Calculated properties

## GaInSb2 (Cm), Pb substituting for Ga (Pb_Ga) (6-fold site), 1 of 8 replaced
PET-MAD-S 1.6 (machine-learned potential) results
substitution energy E_sub: -0.1 eV

## perovskite BaO3Sn, Tl substituting for Ba (Tl_Ba), 1 of 8 replaced
DFT-PBEsol results
substitution energy E_sub: 6.3 eV

## HgInGaTe4 (I-4), Cd substituting for In, 1 in 5
SevenNet-0 (machine-learned potential) results
substitution energy E_sub: 0.1 eV

## MoS3SeTa (P3m1), I substituting for Se (I_Se), 1 of 4 replaced
DFT (LDA) results
remark: doubtful: it includes the strain energy of another functional's geometry
substitution energy E_sub: 0.6 eV